Simulation summary

zinc blende AlP (F-43m), (110) surface plane, 15.5 Å film / GGA-PBE / calculated smallest direct gap 1.655 eV [measured: bulk AlP (cubic, F-43m): smallest direct gap = 3.6 eV (4.2 K, at Γ point)]
MgSiO3 (C2/m), (100) surface plane, 10.3 Å film / HSE06@PBE / calculated smallest direct gap 5.038 eV [measured: bulk MgSiO3 (enstatite, Pbca): band gap = 8.8 eV (300 K, normal-incidence specular reflectance)]